Computed values

vdW-DF-C09 gives In2Ga2P3Sb [R3m, rhombohedral] an E_form of -0.16 eV per atom.
SOGGA predicts that Al3PAsSb [Cm, monoclinic] has an E_form of -0.23 eV per atom.
MACE-MPA-0 (machine-learned potential) predicts that InAg [P63/mmc, hexagonal] has an E_form of 0.01 eV per atom.
PET-OMAD-S (machine-learned potential) gives KCuCdS2 [Cmme, orthorhombic] an E_form of -0.68 eV per atom.
HSE predicts that Ga2Al2P3Sb [P3m1, trigonal] has an E_form of -0.48 eV per atom.
GGA-PBEsol gives K2ScSbTeS3 [Pm] an E_form of -1.14 eV per atom.
AM05 gives ZnLaSn [I4/mmm, tetragonal] (remark: doubtful: it includes the strain energy of another functional's geometry) an E_form of -0.52 eV per atom.
PBEsol+D3(BJ) gives Zn5HgO6 [C2/m, monoclinic] an E_form of -1.16 eV per atom.